Computed values

Sr4CdInSnSi (Cm, #8); PET-OMAD-S (machine-learned potential); transverse sound velocity vt of the polycrystalline aggregate: 2.026 km/s; elastic-constant Debye temperature TD: 210.1 K
InAlBP3 (P3m1, #156); rMS-RPBEl; computed band gap Eg: 0.50 eV
Ba2PdAu3Zn4 (P-4m2, #115), Hg substituting for Au (4-fold site), 1/12 substitution; LDA; electronic density of states near the Fermi level (within about 0.4 eV): 0.483 states/eV per atom
LaCr6S8 (R-3), Cl substituting for S (3-fold site), 1 in 16; rVV10 (remark: doubtful: it includes the strain energy of another functional's geometry); substitutional energy: -0.11 eV
Ti3RuPd4 (P4/mmm, #123), Pt substituting for Pd (next to 8 Pd, 1 Ru and 5 Ti), 1/16 substitution; GGA-PBEsol; electronic density of states near the Fermi level (within about 0.4 eV): 0.555 states/eV per atom
Cd2Hg2S3Se (Pm, #6); GGA-PBEsol; G_Hill: 15.73 GPa; Hill-averaged Young's modulus: 43.28 GPa; ν (Hill average): 0.376; longitudinal sound speed in the polycrystalline material: 3.514 km/s; transverse sound velocity vt of the polycrystalline aggregate: 1.567 km/s; elastic-constant Debye temperature TD: 177.8 K
cadmium oxide (CdO) (P63/mmc, #194), (0001) facet, 4.7 Å thick; r²SCAN; electron affinity χ: 4.53 eV
SrYF5 (C2/c, #15), Cd substituting for Y, 1/4 substitution; r2SCAN+rVV10 (remark: doubtful: it includes the strain energy of another functional's geometry); substitutional energy: 11.31 eV
ε-tantalum nitride (P-62m, #189); GGA-PBEsol; electronic density of states near the Fermi level (within about 0.4 eV): 0.114 states/eV per atom
GaBN2 (Amm2); LDA (remark: doubtful: it includes the strain energy of another functional's geometry); ΔHf: -0.95 eV per atom
TiFeIrIn (F-43m, #216); GGA-PBEsol; electronic density of states near the Fermi level (within about 0.4 eV): 0.464 states/eV per atom
Ge3Pb5 (Fmm2, #42); LAK; electronic density of states near the Fermi level (within about 0.4 eV): 0.233 states/eV per atom
HfTiSe2Te2 (P-3m1, #164); rVV10; electronic density of states near the Fermi level (within about 0.4 eV): 0.519 states/eV per atom
PdAg8 (I4/mmm, #139), neutral interstitial Ag, simulation box of 27 atoms; GGA-PBEsol (remark: doubtful); electronic density of states near the Fermi level (within about 0.4 eV): 0.223 states/eV per atom
LTB (Li2B4O7) (I41cd, #110), F substituting for O (site 3 of 4), 1/28 substitution; r²SCAN; total spin magnetic moment of the cell: 1 μ_B; largest on-site spin moment: 0.160 μ_B
Mo2C (R-3m); LDA; electronic density of states near the Fermi level (within about 0.2 eV): 0.558 states/eV per atom; avg. Fermi velocity vF: 5.366 10⁵ m/s
(010) Ti2Ni2GeSi surface (Pmc21, #26), 14.0 Å thick; LDA (remark: doubtful: it includes the strain energy of another functional's geometry); E_surf: 2.80 J m⁻²
Co2Ge, (100) film, about 7 Å thick, with Ir for the outermost Co; r²SCAN; magnetization M: 0.87 Bohr magnetons per atom
Mg3CdZn4S8 (Cm), Sb substituting for Mg (site 2 of 3), 1 in 6; GGA-PBEsol (remark: doubtful: the moment doesn't fit the electron count, so bands are partly filled on this k-mesh); total spin magnetic moment of the cell: 0.778 μ_B; largest on-site spin moment: 0.223 μ_B
Y3CoTe (P21/m, #11); GGA-PBEsol; electronic density of states near the Fermi level (within about 0.2 eV): 0.815 states/eV per atom; G_Hill: 32.52 GPa; Hill-averaged Young's modulus: 83.37 GPa; ν (Hill average): 0.282; longitudinal sound speed in the polycrystalline material: 4.202 km/s; transverse sound velocity vt of the polycrystalline aggregate: 2.316 km/s
La5SnTe4 (I4/m, #87); r²SCAN; lattice constant a: 10.32 Å; cell parameter along the c axis: 6.514 Å
SnGe11Si2 (Cm, #8), neutral missing Si atom (site 1 of 2), 42-atom supercell, referenced to the pure elements; r²SCAN (remark: doubtful); ΔEf: 2.50 eV
tetragonal rubidium hexaiodotellurate, neutral missing Rb atom, 36-atom supercell, referenced to the pure elements; r2SCAN+D4 (remark: doubtful: it includes the strain energy of another functional's geometry); ΔEf: 4.54 eV
(110) Ti5Mo3 surface (P4/mmm, #123), 9.0 Å thick; r²SCAN; average nearest-neighbor distance: 2.588 Å; z_max − z_min of the slab's atomic positions: 6.672 Å; shortest interatomic distance: 2.558 Å
ZrPtSe2Te2 (P3m1, #156); r²SCAN; electronic density of states near the Fermi level (within about 0.4 eV): 0.301 states/eV per atom
strontium peroxide (SrO2) (C2/c, #15); r²SCAN; computed band gap Eg: 3.59 eV
VNi2Zn (P4/mmm, #123), Cd substituting for Zn, 1/8 substitution; PET-OMat-S (machine-learned potential); substitutional energy: 1.03 eV
(100) Ga3AlP3As surface (Pmm2, #25), 9.7 Å thick; r²SCAN; E_surf: 0.90 J m⁻²
Sr2CaPd4In3 (P-4m2, #115), neutral missing In atom (5-fold site), simulation box of 30 atoms; HSE; electronic density of states near the Fermi level (within about 0.4 eV): 0.419 states/eV per atom
Cs2In2As2O (C2/m, #12), S substituting for As, 1/8 substitution; r²SCAN (remark: doubtful: the k-mesh, or the interpolation on it, may be too coarse); substitutional energy: -0.38 eV
ScRuNiSi2 (I-4m2), neutral Ni vacancy, 25-atom cell, from the pure elements; r2SCAN+rVV10; ΔEf: 2.52 eV
SrCu2In5 (C2/m), (001) surface, 8.1 Å film; PET-MAD-S 1.6 (machine-learned potential); E_surf: 0.73 J m⁻²